Calculations on ordered LaBeGe0.5Si0.5 (P6_3mc) with PBEsol yield a heat of formation of -0.6 eV per atom.
With HSE06, with r2SCAN's spin-orbit correction, we obtain for ordered Cd0.25Zn0.75SiAs2 (P1) a computed bandgap of the PV cell absorber of 1.66 eV.
Calculations on TaSi (Cm) with r²SCAN yield a heat of formation of -0.5 eV per atom.
Calculations on Ti3Rh2 (I4/mmm) with r²SCAN yield a ρ of 7.70 g/cm3, a decomposition energy (negative if stable) of 17 meV/atom, a cohesive energy E_c of 5.70 eV per atom and a DOS at the Fermi level of 0.74 per eV per atom.
Calculations on YBe[BO3(OH)](OH) (P2_1) with r2SCAN+rVV10 yield a heat of formation of -2.5 eV per atom.
Calculations on Fe2IrPt2 (I4/mmm) with r²SCAN yield an energy lowering from the most stable collinear to a spiral spin structure of 0.0 meV per magnetic atom, a spin-spiral rotation angle per unit length of 0 ° per nm, a departure from collinearity between the closest mutually rotated neighbouring moments in the spiral of 0.00 deg and a proportion of the spin-twist energy penalty cancelled by competing interactions of 15 %.
Calculations on GaHfSbO6 (P-31c) with r2SCAN+rVV10 yield a heat of formation of -2.5 eV per atom.
With r2SCAN+rVV10, we obtain for FeSc2TaS6 (R3) an average volume per atom of 19 A^3/atom.
With r2SCAN+rVV10, we obtain for Mn2VS3 (Cm) a heat of formation of -1.1 eV per atom.
Calculations on Na2OsF7 (P-1) with r2SCAN+rVV10 yield a heat of formation of -2.5 eV per atom.
Calculations on NaSb2Si2O6N (R32) with diffusion Monte Carlo on cohesion (with LDA's fixed nodes) yield an atomisation energy per atom calculated with diffusion QMC of 5.05 eV per atom.
With r2SCAN+rVV10, we obtain for LiIn4GeBi3 (P-43m) an average volume per atom of 32 A^3/atom.
Calculations on spinel beryllium phosphorus nitride with HSE06 yield a computed energy band gap of 5.1 eV.
With PBEsol+DMFT at 600 K with a fixed double counting, we obtain for MnRu3Si4 (R3) a percentage of magnetic-ion-derived states at the poorer edge of the DMFT gap E_g, reported as 0 if E_g is zero or set by a wide band of 0.00 %.
With r2SCAN+U, we obtain for Ni5O4(AsO4)2 (C2) a ρ of 5.22 g/cm3 and a decomposition energy (negative if stable) of 96 meV/atom.
With r2SCAN+U, we obtain for Al2VO4 (R-3m) a heat of formation of -2.9 eV per atom.